Simulation summary

compound & space group & functional & result \\
\hline
monoclinic Mg$_{2}$TiTa$_{2}$N$_{6}$ & No. 12 & DFT (r2SCAN) & V/N 11.2 Å³/atom \\
Mg2HfTi & R3m & DFT (r2SCAN) & C$_{abs}$/V of a small sphere in water (400–700 nm) 13 μm²/μm³; C$_{abs}$/V of a small sphere in water (700–1350 nm) 2.9 μm²/μm³ \\